Relaxed structures from a DFT study of Ni on Ga's site at the Ga core of the 30° Shockley partial in GaP (F-43m)

They can include metastable forms and reference structures, such as a clean host or a free molecule. Learned potentials proposed many of the starting structures, and made any amorphous part.

The defect in the dipole's cell (Ga287NiP288, charge +1, net moment 2 μB), relaxed in r2SCAN:
576
Lattice="20.6184 -18.908 0.9328 19.5518 18.908 -0.8187 0 0 15.4207" pbc="T T T"
P 12.014 9.042 -0.343
Ga 27.623 9.823 -0.273
P 16.533 5.897 -0.174
Ga 25.44 6.675 -0.19
P 18.738 9.035 -0.159
P 25.411 9.03 -0.199
Ga 14.258 9.822 -0.227
Ga 20.965 9.816 -0.152
P 14.282 12.19 -0.207
P 21.074 2.742 -0.058
Ga 16.598 3.54 -0.107
Ga 23.288 3.531 -0.081
P 23.225 5.888 -0.138
Ga 18.764 6.675 -0.141
P 20.967 12.176 -0.123
Ga 16.524 12.971 -0.134
Ga 23.188 12.959 -0.148
P 16.583 15.335 -0.054
P 23.209 15.318 -0.079
Ga 18.828 16.133 -0.027
P 12.472 -0.443 0.14
P 18.977 -0.398 0.071
Ga 14.628 0.396 0.055
Ga 21.193 0.385 0.06
Ga 25.844 -2.743 0.245
Ga 12.494 -2.809 0.276
P 28.169 -6.673 0.391
Ga 10.316 -6.059 0.448
P 30.424 -3.45 0.399
Ga 30.405 -5.841 0.485
P 10.346 -3.745 0.454
P 8.071 -6.743 0.57
Ga 5.862 -2.792 0.683
Ga 32.696 -2.719 0.778
P 5.903 -0.414 0.818
Ga 3.754 0.423 0.921
P 32.856 -0.354 1.082
P 39.623 -0.406 1.054
Ga 37.418 0.4 1.106
P 4.057 2.771 1.149
Ga 6.328 3.54 1.215
P 6.384 5.902 1.317
Ga 33.169 3.619 1.412
P 33.204 5.963 1.462
Ga 8.639 6.657 1.5
P 9.212 -0.603 1.612
P 10.986 2.695 1.624
P 30.991 2.786 1.605
Ga 28.767 6.717 1.616
P 28.749 9.064 1.635
Ga 10.893 9.852 1.56
Ga 13.214 3.528 1.734
P 13.162 5.89 1.659
P 26.562 5.906 1.73
Ga 15.4 6.677 1.739
P 15.384 9.04 1.714
Ga 24.299 9.812 1.736
P 17.725 2.747 1.844
Ga 26.61 3.548 1.777
P 19.884 5.889 1.795
Ga 22.107 6.672 1.787
P 22.078 9.03 1.772
Ga 17.62 9.82 1.766
P 17.634 12.183 1.794
P 24.294 12.169 1.762
Ga 19.866 12.968 1.814
P 24.41 2.745 1.851
Ga 19.948 3.531 1.855
P 19.915 15.33 1.891
Ga 22.143 16.129 1.876
P 15.654 -0.4 2.035
P 22.345 -0.402 1.989
P 29.102 -0.317 1.99
Ga 11.304 0.372 1.994
Ga 17.865 0.392 1.996
Ga 24.562 0.388 1.958
Ni 31.099 0.618 1.987
P 18.012 -16.139 2.106
Ga 20.238 -15.341 2.079
P 20.242 -3.541 2.111
Ga 15.78 -2.758 2.134
Ga 22.466 -2.759 2.117
P 20.298 -12.98 2.158
Ga 15.872 -12.176 2.209
Ga 22.531 -12.194 2.171
P 15.871 -9.822 2.239
P 22.555 -9.83 2.201
Ga 18.093 -9.04 2.198
Ga 24.792 -9.048 2.246
P 18.071 -6.682 2.186
P 24.79 -6.681 2.223
Ga 20.296 -5.9 2.173
P 13.574 -3.561 2.22
P 27.003 -3.517 2.209
Ga 13.614 -5.92 2.26
Ga 27.029 -5.889 2.293
Ga 9.189 -2.891 2.305
Ga 29.241 -2.678 2.265
P 29.278 -9.869 2.393
Ga 11.42 -9.074 2.366
P 11.405 -6.725 2.396
P 31.528 -6.672 2.445
Ga 6.957 -5.962 2.508
Ga 33.777 -5.913 2.639
P 6.974 -3.611 2.557
Ga 7.211 0.389 2.626
P 33.822 -3.54 2.71
Ga 36.084 -2.77 2.807
P 2.725 -0.409 2.853
Ga 0.528 0.404 2.905
P 36.248 -0.4 3
Ga 34.049 0.441 3.017
P 7.499 2.707 3.131
P 34.252 2.792 3.305
Ga 32.101 6.721 3.412
Ga 9.779 3.442 3.477
Ga 29.876 3.635 3.498
P 9.774 5.832 3.459
P 29.876 5.973 3.536
P 12.014 9.04 3.513
Ga 12.013 6.659 3.562
Ga 14.255 9.827 3.628
Ga 27.632 9.832 3.574
P 14.273 12.199 3.647
P 14.351 2.741 3.704
P 27.711 2.775 3.717
P 16.528 5.889 3.682
P 23.229 5.892 3.713
Ga 18.761 6.672 3.714
Ga 25.443 6.685 3.66
P 18.74 9.033 3.695
P 25.416 9.04 3.654
Ga 20.968 9.818 3.703
P 20.978 12.181 3.73
Ga 16.517 12.973 3.72
Ga 23.203 12.969 3.705
Ga 27.845 0.419 3.833
P 21.077 2.744 3.792
Ga 16.589 3.529 3.752
Ga 23.288 3.534 3.769
P 16.567 15.338 3.798
P 23.255 15.333 3.772
Ga 18.809 16.131 3.827
P 19.01 -0.402 3.915
P 25.655 -0.404 3.924
Ga 14.477 0.391 3.933
Ga 21.216 0.388 3.899
P 21.332 -16.138 4.001
Ga 16.92 -15.334 4.05
Ga 23.572 -15.341 4.016
Ga 19.118 -2.759 4.029
P 12.232 -0.419 4.038
P 16.965 -12.974 4.124
P 23.64 -12.981 4.101
Ga 19.189 -12.188 4.093
P 19.202 -9.828 4.124
Ga 21.432 -9.045 4.124
P 21.417 -6.684 4.109
Ga 16.955 -5.905 4.115
Ga 23.649 -5.906 4.135
P 16.904 -3.548 4.057
P 23.6 -3.545 4.067
Ga 12.441 -2.772 4.135
Ga 25.832 -2.759 4.101
Ga 25.883 -12.204 4.167
P 25.914 -9.836 4.188
Ga 14.76 -9.051 4.178
P 14.739 -6.697 4.172
P 28.167 -6.676 4.249
P 12.546 -9.846 4.262
Ga 28.158 -9.056 4.295
Ga 10.261 -5.901 4.311
Ga 30.407 -5.862 4.343
P 10.222 -3.511 4.323
P 30.424 -3.471 4.259
P 8.062 -6.722 4.422
Ga 5.935 -2.792 4.532
Ga 32.692 -2.764 4.64
P 6.183 -0.424 4.628
Ga 3.936 0.395 4.742
P 39.55 -0.405 4.908
P 32.947 -0.394 4.964
Ga 37.346 0.408 4.96
P 4.089 2.758 4.994
Ga 6.347 3.528 5.056
P 6.394 5.895 5.161
Ga 33.206 3.626 5.267
P 33.205 5.966 5.328
Ga 8.643 6.656 5.348
Ga 30.945 0.64 5.358
Ga 10.894 9.85 5.416
P 10.944 2.671 5.504
P 30.974 2.923 5.457
P 13.151 5.873 5.519
Ga 28.756 6.725 5.48
P 28.745 9.07 5.486
Ga 13.195 3.504 5.599
Ga 26.59 3.558 5.638
P 19.886 5.888 5.648
P 26.553 5.912 5.586
Ga 15.393 6.668 5.593
Ga 22.108 6.67 5.64
P 15.381 9.034 5.565
P 22.078 9.027 5.627
Ga 17.619 9.817 5.618
Ga 24.297 9.808 5.592
P 17.635 12.181 5.642
P 24.289 12.163 5.622
P 17.731 2.746 5.696
P 24.395 2.747 5.707
Ga 19.952 3.53 5.709
Ga 19.868 12.968 5.663
P 19.919 15.332 5.732
Ga 22.148 16.135 5.714
P 15.675 -0.405 5.832
P 22.312 -0.406 5.849
P 28.962 -0.393 5.832
Ga 17.88 0.391 5.817
Ga 24.514 0.391 5.828
Ga 20.226 -15.34 5.936
P 17.995 -16.138 5.965
P 20.291 -12.98 6.013
Ga 22.523 -12.191 6.027
P 18.068 -6.683 6.046
Ga 20.292 -5.903 6.031
P 13.577 -3.567 6.042
P 20.235 -3.544 5.971
Ga 15.782 -2.763 5.972
Ga 22.457 -2.763 5.975
Ga 11.178 0.363 6.043
Ga 15.873 -12.173 6.069
P 15.869 -9.82 6.1
P 22.549 -9.83 6.056
Ga 24.787 -9.052 6.104
Ga 18.092 -9.041 6.057
P 24.782 -6.687 6.08
Ga 13.618 -5.925 6.099
P 26.987 -3.533 6.07
Ga 29.233 -2.749 6.134
P 29.28 -9.87 6.247
Ga 11.419 -9.078 6.188
P 11.408 -6.73 6.186
Ga 27.02 -5.903 6.153
P 31.529 -6.676 6.306
Ga 6.951 -5.974 6.375
Ga 9.158 -2.889 6.373
Ga 33.776 -5.909 6.502
P 6.95 -3.627 6.451
P 33.815 -3.536 6.587
P 2.75 -0.401 6.637
Ga 36.08 -2.77 6.668
Ga 0.544 0.404 6.702
Ga 7.082 0.407 6.679
P 36.228 -0.4 6.878
Ga 34.028 0.439 7
P 7.462 2.735 7.008
P 9.156 -0.597 7.059
P 34.232 2.794 7.182
Ga 9.757 3.461 7.346
P 9.766 5.844 7.317
Ga 32.09 6.738 7.279
Ga 29.855 3.633 7.433
P 29.867 5.974 7.394
Ga 12.01 6.661 7.418
P 12.015 9.04 7.368
Ga 27.623 9.823 7.43
P 16.534 5.896 7.536
Ga 25.437 6.677 7.524
P 25.41 9.031 7.511
Ga 14.258 9.823 7.48
P 14.282 12.192 7.498
P 14.375 2.741 7.558
P 27.691 2.778 7.567
Ga 16.6 3.539 7.603
Ga 23.283 3.531 7.633
P 23.223 5.888 7.571
Ga 18.765 6.675 7.569
P 18.739 9.034 7.55
Ga 20.966 9.815 7.558
P 20.967 12.175 7.586
Ga 16.526 12.97 7.571
Ga 23.188 12.958 7.561
P 16.585 15.334 7.645
P 23.209 15.318 7.629
Ga 27.808 0.43 7.723
P 21.07 2.741 7.652
Ga 18.828 16.133 7.676
P 21.338 -16.14 7.844
P 18.973 -0.4 7.778
P 25.627 -0.404 7.764
Ga 14.631 0.396 7.766
Ga 21.187 0.384 7.764
Ga 16.908 -15.337 7.913
Ga 23.579 -15.345 7.858
P 23.642 -12.985 7.948
P 16.888 -3.542 7.914
P 23.592 -3.549 7.922
Ga 19.105 -2.757 7.886
P 12.474 -0.443 7.851
P 16.961 -12.977 7.983
Ga 19.186 -12.192 7.951
Ga 25.888 -12.214 8.016
P 19.202 -9.832 7.98
P 25.915 -9.845 8.041
Ga 14.75 -9.043 8.036
Ga 21.43 -9.049 7.982
P 14.725 -6.687 8.03
P 21.415 -6.689 7.965
Ga 16.945 -5.901 7.972
Ga 23.645 -5.91 7.992
Ga 12.495 -2.809 7.986
Ga 25.819 -2.759 7.961
P 12.527 -9.818 8.119
P 28.165 -6.681 8.107
P 30.426 -3.47 8.127
Ga 28.158 -9.061 8.15
Ga 10.316 -6.06 8.158
Ga 30.406 -5.86 8.202
P 10.347 -3.745 8.164
P 8.071 -6.743 8.276
Ga 5.862 -2.793 8.392
Ga 32.694 -2.707 8.52
P 5.903 -0.415 8.525
Ga 3.754 0.422 8.626
P 39.621 -0.404 8.744
Ga 37.416 0.402 8.795
P 32.845 -0.351 8.891
P 4.058 2.77 8.858
Ga 6.329 3.539 8.925
P 6.384 5.901 9.028
Ga 33.16 3.616 9.146
P 33.201 5.96 9.182
Ga 8.639 6.656 9.211
P 9.212 -0.603 9.323
P 10.986 2.695 9.335
P 30.951 2.891 9.329
Ga 28.751 6.741 9.336
P 28.743 9.082 9.344
Ga 10.894 9.85 9.272
Ga 13.215 3.528 9.445
P 13.162 5.89 9.37
P 26.556 5.906 9.445
Ga 15.401 6.676 9.448
P 15.385 9.039 9.421
Ga 24.3 9.812 9.448
Ga 26.603 3.548 9.517
P 19.885 5.888 9.506
Ga 22.108 6.671 9.5
P 22.079 9.03 9.483
Ga 17.621 9.82 9.474
P 17.634 12.183 9.502
P 24.293 12.169 9.472
Ga 19.866 12.969 9.523
P 28.88 -0.396 9.639
P 17.727 2.747 9.556
P 24.401 2.746 9.567
Ga 19.951 3.53 9.57
P 19.914 15.331 9.597
Ga 22.142 16.129 9.584
P 15.658 -0.399 9.747
P 22.317 -0.407 9.703
Ga 11.305 0.371 9.704
Ga 17.871 0.392 9.709
Ga 24.519 0.389 9.686
P 18.007 -16.141 9.814
Ga 20.234 -15.343 9.786
P 20.234 -3.545 9.822
Ga 15.782 -2.757 9.845
Ga 22.456 -2.764 9.831
P 20.295 -12.983 9.867
Ga 15.866 -12.176 9.926
Ga 22.528 -12.199 9.881
P 22.549 -9.837 9.911
Ga 18.09 -9.042 9.91
P 18.068 -6.684 9.897
P 24.777 -6.694 9.935
Ga 20.291 -5.903 9.884
P 13.575 -3.56 9.931
P 26.97 -3.544 9.924
P 15.869 -9.822 9.951
Ga 24.785 -9.058 9.957
Ga 13.614 -5.919 9.971
Ga 27.012 -5.907 10.007
Ga 9.189 -2.891 10.015
Ga 29.198 -2.722 9.973
Ga 30.933 0.631 9.954
P 29.279 -9.871 10.105
Ga 11.419 -9.07 10.08
P 11.406 -6.722 10.106
P 31.533 -6.677 10.16
Ga 6.957 -5.965 10.218
P 6.973 -3.612 10.267
Ga 7.208 0.388 10.335
Ga 33.784 -5.917 10.35
P 33.839 -3.552 10.423
Ga 36.104 -2.778 10.516
P 2.725 -0.409 10.557
Ga 0.528 0.404 10.604
P 36.332 -0.417 10.708
Ga 34.144 0.372 10.786
P 7.498 2.707 10.841
P 34.25 2.758 11.019
Ga 32.098 6.728 11.132
Ga 9.779 3.441 11.187
P 9.774 5.831 11.17
P 12.015 9.039 11.225
Ga 29.885 3.699 11.274
P 29.861 6.021 11.255
Ga 12.012 6.659 11.273
Ga 14.257 9.822 11.337
Ga 27.632 9.835 11.292
P 14.352 2.741 11.415
P 27.731 2.758 11.427
P 16.528 5.89 11.392
P 23.23 5.891 11.428
Ga 18.761 6.673 11.425
Ga 25.445 6.684 11.379
P 18.739 9.034 11.406
P 25.417 9.041 11.367
Ga 20.968 9.819 11.414
P 14.278 12.191 11.356
P 20.977 12.182 11.441
Ga 16.52 12.968 11.432
Ga 23.202 12.97 11.416
P 21.079 2.744 11.509
Ga 16.59 3.529 11.463
Ga 23.291 3.532 11.491
P 16.576 15.33 11.511
P 23.252 15.335 11.483
Ga 18.815 16.129 11.538
P 19.012 -0.401 11.634
P 25.614 -0.407 11.642
Ga 14.478 0.391 11.644
Ga 21.22 0.388 11.627
Ga 27.806 0.377 11.589
P 21.331 -16.138 11.708
Ga 23.571 -15.342 11.724
Ga 19.119 -2.758 11.743
P 12.234 -0.418 11.749
Ga 16.906 -15.342 11.76
P 16.964 -12.979 11.834
P 23.64 -12.982 11.811
Ga 19.187 -12.192 11.803
P 19.2 -9.831 11.834
Ga 21.429 -9.048 11.835
P 21.412 -6.688 11.82
Ga 16.956 -5.904 11.826
Ga 23.643 -5.91 11.848
P 23.59 -3.551 11.78
P 16.905 -3.546 11.769
Ga 12.441 -2.771 11.846
Ga 25.817 -2.759 11.819
Ga 25.884 -12.203 11.878
P 25.916 -9.836 11.898
Ga 14.761 -9.046 11.891
P 14.741 -6.693 11.883
P 12.548 -9.84 11.974
Ga 28.159 -9.052 12.005
P 28.172 -6.672 11.958
Ga 10.261 -5.9 12.022
Ga 30.411 -5.841 12.048
P 10.222 -3.509 12.034
P 30.441 -3.45 11.959
P 8.062 -6.72 12.136
Ga 5.933 -2.793 12.242
P 6.178 -0.425 12.338
Ga 32.734 -2.74 12.354
Ga 31.019 0.622 12.449
Ga 3.93 0.395 12.453
P 39.583 -0.409 12.621
P 33.075 -0.416 12.728
Ga 37.392 0.403 12.676
P 4.087 2.758 12.704
Ga 6.346 3.528 12.766
P 6.393 5.896 12.871
Ga 33.193 3.614 12.974
P 33.213 5.96 13.035
P 31 2.869 13.141
Ga 8.643 6.658 13.059
Ga 10.893 9.857 13.125
P 10.944 2.671 13.215
P 13.15 5.873 13.23
Ga 28.758 6.731 13.21
P 28.745 9.075 13.208
Ga 13.194 3.504 13.309
Ga 26.616 3.544 13.345
P 26.56 5.904 13.3
Ga 15.392 6.668 13.304
P 15.381 9.033 13.277
P 22.077 9.029 13.338
Ga 17.618 9.817 13.33
Ga 24.297 9.809 13.304
P 24.288 12.164 13.333
P 17.731 2.747 13.408
P 24.411 2.746 13.424
Ga 19.952 3.531 13.422
P 19.886 5.889 13.36
Ga 22.109 6.671 13.353
P 17.635 12.18 13.357
Ga 19.867 12.969 13.376
P 19.919 15.332 13.447
Ga 22.147 16.135 13.427
P 15.675 -0.404 13.544
P 29.089 -0.337 13.481
Ga 17.88 0.392 13.532
Ga 20.227 -15.339 13.645
P 22.331 -0.402 13.579
Ga 24.542 0.389 13.569
P 18 -16.138 13.672
P 20.294 -12.979 13.723
Ga 22.525 -12.189 13.737
Ga 20.294 -5.9 13.743
P 20.238 -3.542 13.685
Ga 15.783 -2.762 13.684
Ga 22.462 -2.76 13.691
Ga 15.874 -12.173 13.777
P 15.873 -9.819 13.81
P 22.552 -9.828 13.766
Ga 18.094 -9.039 13.768
Ga 24.789 -9.047 13.814
P 18.07 -6.681 13.757
P 24.788 -6.682 13.789
Ga 13.618 -5.923 13.811
P 13.578 -3.565 13.753
P 27.002 -3.52 13.772
Ga 29.238 -2.68 13.81
Ga 11.176 0.363 13.753
Ga 11.419 -9.074 13.9
P 11.408 -6.727 13.897
Ga 27.026 -5.888 13.858
P 29.28 -9.868 13.957
P 31.529 -6.668 14.013
Ga 6.951 -5.974 14.088
Ga 9.157 -2.888 14.083
Ga 33.782 -5.92 14.212
P 6.949 -3.626 14.162
P 33.834 -3.556 14.292
Ga 36.093 -2.771 14.381
P 2.753 -0.401 14.355
Ga 0.548 0.404 14.425
Ga 7.079 0.406 14.39
P 36.298 -0.408 14.598
Ga 34.107 0.42 14.678
P 7.46 2.735 14.718
P 9.154 -0.597 14.769
P 34.25 2.785 14.882
P 9.765 5.845 15.027
Ga 32.093 6.738 14.977
Ga 9.756 3.462 15.056
Ga 29.919 3.581 15.114
P 29.887 5.941 15.104
Ga 12.009 6.663 15.128
P 14.374 2.741 15.268
P 27.731 2.773 15.276
Ga 27.972 0.429 15.425
P 25.736 -0.386 15.486
P 21.338 -16.138 15.556
Ga 16.913 -15.336 15.621
Ga 23.579 -15.344 15.569
P 16.889 -3.541 15.626
P 23.612 -3.537 15.633
Ga 19.107 -2.755 15.597
P 16.968 -12.976 15.69
P 23.644 -12.983 15.658
Ga 19.191 -12.188 15.66
Ga 25.889 -12.211 15.727
P 19.207 -9.828 15.69
Ga 14.752 -9.043 15.745
Ga 21.435 -9.043 15.692
P 14.726 -6.687 15.74
P 21.423 -6.682 15.675
Ga 16.946 -5.9 15.682
Ga 23.655 -5.899 15.701
P 12.529 -9.818 15.827
P 25.917 -9.84 15.751
Ga 28.159 -9.055 15.859
